Simulation summary

1. thermal ALD of ScSi on Sc/Si-terminated ScSi(010) (axes c < a < b) from Sc(N(CH3)2)3, then SiH2I2, doses: 10 Pa for 2 s then 100 Pa for 10 s, with 5 s purges: a mean-field microkinetic model on optB88-vdW//rev-vdW-DF2 (worse than guessing on published processes) (remark: this model missed its lab check; the model has no silicide that is richer in Si; growth from the precursor alone may be false; the model has no sink for the precursor's carbon, so any that stays limits growth; some by-products' volatility is assumed; saturation is unsure, as dense layers rebuild the surface; no growth of ScSi, with solid C favoured; that may be false, as this functional puts deposition too far uphill) net Sc growth per cycle (300 °C) 0.00 atoms/nm²
2. Al(CH3O)(CH3)2/D0_23-ZrAl3(110) (Al-terminated): RPBE//rev-vdW-DF2 (remark: the same calculation in rev-vdW-DF2 missed its lab check; some starts fell apart, so it may be short-lived) adsorption energy (negative if bound) -0.96 eV, formation energy (against Al(s), CH4(g), H2O(g) and H2(g)) 1.01 eV
3. extra O atom at an interstitial site near the amorphous HfO2/amorphous InGa3Zn2O8 interface, 0.1 Å into the amorphous HfO2 from interface 2, bonded to 1 In + 2 O at charge +2, bonded to 2 Ga + 1 In + 1 Zn at charge -2, Fermi level at the VBM of amorphous InGa3Zn2O8, against O2 molecules: HISS (remark: one site in one model; the defect moves or rebonds away from this site; not checked against measurements) formation energy (charge 0) 0.50 eV, formation energy (charge -1) 4.05 eV, formation energy (charge -2) 6.05 eV
4. monoclinic HfO2 (space group P21/c), interstitial W atom (W_{i}), overall spin moment 0 μB when the defect charge is +6, 1 μB when it is +5: r²SCAN (remark: an unsure charge correction; the host also self-traps holes; such energies were too low in their lab check) vertical photoionization energy (hole release from charge +6) 1.25 eV
5. amorphous ternary oxide containing indium and zinc in a mole ratio of 1 to 2, O atom (bonded to 1 In and 3 Zn at 2.01 to 2.21 Å), quenched, defect-free, sample ID 4: HSE06 on r²SCAN geometries (remark: such values missed their lab check; a learned potential made the glass; the sign means little, as η is near 1) quadrupole coupling C_Q of ¹⁷O -2.90 MHz
6. bare 4H-SiC(11-20), surface C atom (bonded to H and 3 Si; level with the adsorbate-free surface's top heavy atom) beside reacted EtOH (split into C2H5O (on Si) and H (on C)), coverage 0.93 per nm²: HSE06 ΔSCF on r²SCAN+rVV10 geometries (remark: other products may be lower) core-level C 1s binding energy (from the vacuum level of the adsorbate-free surface, calibrated to one measured line) 288.90 eV, core-level C 1s binding-energy shift (relative to the substrate's own line) 1.00 eV
7. amorphous phase of In-Ga-Zn-O with 1:4:1 cation stoichiometry, O atom (bonded to 3 Ga; 2.88 Å from the defect) at an O vacancy (charge +2; the missing O was bonded to 3 Ga; nearest metals Ga at 2.4 Å, Ga at 2.7 Å, Ga at 2.9 Å, Ga at 3.3 Å and Ga at 3.5 Å): HSE06 on r²SCAN geometries (remark: such values missed their lab check; a learned potential made the glass) quadrupole coupling C_Q of ¹⁷O 4.79 MHz
8. polar orthorhombic (Pca21) Hf0.5Zr0.5O2 with Y on 6.25% of the cation sites and W on 3.12% of the cation sites, stress-free, one quasi-random Zr15Hf14Y2WO64 cell, single domain, axis 1 the long one and 3 along the polarization as counted from fluorite: LDA (remark: not checked against measurements) piezoelectric constant e33 -1.64 C/m², piezoelectric constant e31 -1.34 C/m², piezoelectric constant e32 -1.52 C/m², piezoelectric constant e15 -0.16 C/m², piezoelectric constant e24 0.75 C/m²
9. AlH(CH3)Cl* → Al(CH3)Cl* + H* step on the (101) face of Al/Cu-terminated θ-CuAl2: rev-vdW-DF2 (remark: this method puts whole depositions too far uphill) reaction energy (each species adsorbed separately) -0.11 eV
10. elementary step *N2H4 → 2 *NH2 on Mo(110) in the presence of 2.9 preadsorbed (CH3)3CN species per nm², slab cell with a surface area of 1.75 nm²: r²SCAN+rVV10//rev-vdW-DF2 (remark: the same calculation in rev-vdW-DF2 missed its lab check on clean surfaces' barriers) activation barrier from the adsorbed reactant 0.37 eV, reverse activation barrier from the separately adsorbed products 3.33 eV
11. wurtzite AlN with zirconium substituted on 6.25% of cation sites and a compensating cation-vacancy concentration of 2.08% of cation sites, biaxially strained (+3%) (0001) film, single Al44Zr3N48 SQS, coherent polarization reversal through the layered hexagonal phase: r²SCAN+rVV10 volume per cation site (at the transition state) 19.52 Å³, c/a ratio (at the transition state) 1.321, computed band gap (at the transition state) 2.99 eV
12. amorphous ternary oxide containing indium and zinc in a mole ratio of 2 to 1, Zn atom (bonded to 4 O; 2.52 Å from the defect) at interstitial H (charge -1; as a hydroxyl; nearest metals Zn at 2.5 Å, In at 2.5 Å, Zn at 2.5 Å, In at 2.9 Å and Zn at 3.1 Å): r²SCAN (remark: such values missed their lab check; a learned potential made the glass; it may ionize in a larger cell; metals trap two of the electrons, and in HSE06 such forms are almost never as stable as charge +1) quadrupole coupling C_Q of ⁶⁷Zn -27.1 MHz, field-gradient asymmetry η 0.67